GaAl$_{3}$As$_{2}$Sb$_{2}$ [P3m1, no. 156] was studied in PBEsol, where its formation energy per atom equals -0.21 eV/atom.